DFT results

* antiperovskite Co₄N: LDA net spin moment 1.18 μB per atom
* LaMnRuP2 in F222: HSE06 electronic density of states near the Fermi level (within about 0.4 eV) 0.414 states/eV per atom
* SrCd₂Sn₂ in P2₁/m: PET-OMat-S (machine-learned potential) Hill-averaged shear modulus G_H 12.58 GPa, E_Hill 34.05 GPa, polycrystalline Poisson's ratio ν (Hill average) 0.354, longitudinal sound velocity v_l (polycrystalline) 2.980 km/s, S-wave velocity of the polycrystalline material 1.418 km/s, Debye temperature Θ_D from the average sound velocity 154.2 K
* CrB-type VB in Cmcm: mBEEF electronic density of states near the Fermi level (within about 0.2 eV) 0.282 states/eV per atom, mean Fermi velocity ⟨v_F⟩ 4.099 10⁵ m/s
* BaScTe₂F in P4/mmm: PET-MAD-S 1.6 (machine-learned potential) Hill-averaged shear modulus G_H 33.60 GPa, E_Hill 83.29 GPa, c11 106.7 GPa, c12 29.79 GPa, c13 18.58 GPa, c33 132.4 GPa
* ordered Sn₀.₃₇₅Ge₀.₃₁₂₅Si₀.₃₁₂₅ in P3m1, +2% (0001) biaxial strain: r2SCAN volume 27.1 A^3/atom
* ordered Nb₀.₇₅Ta₀.₂₅Mo in P4/mmm: PBEsol volume 16.3 A^3/atom
* Zn₇S₅Se₂ in C2/m: PBEsol lowest zone-centre optic mode frequency (negative when imaginary) -85.63 cm⁻¹
* VCu₂Ge in I4/mmm, -1% [110] uniaxial strain: r2SCAN volume 12.9 A^3/atom
* K₅CuBi₂ in R3̄m: PET-OMat-S (machine-learned potential) volume 39.0 A^3/atom
* Al₂Ti₂O₇ in C2/c, P = 3 GPa: r2SCAN volume 11.5 A^3/atom
* Cs2MoBr5I in I4mm, -1.5% biaxial strain in the (001) plane: PBEsol strain perpendicular to the (001) plane 1.792 %